Simulation summary

PBEsol on HSE06 geometries predicts that N on O's site next to interstitial Cu in monoclinic HfO2 in P21/c (charge -1, spin 1/2, on the O site with 4 Hf at a mean 2.20 Å, about C1 symmetry, nucleus: O with 4 Hf at 2.06 to 2.34 Å and 1 Cu at 2.24 Å, 2.24 Å from the atom with the most spin) (remark: this charge is never the stable one) has an isotropic ¹⁷O hyperfine constant A_iso of -39.4 MHz, an electron–nuclear dipolar coupling constant T for ¹⁷O (A∥ = A_iso + 2T) of -9.62 MHz, a nuclear quadrupole coupling constant of ¹⁷O of 1.23 MHz and a Voronoi atomic spin population ρ of 0.072 electrons.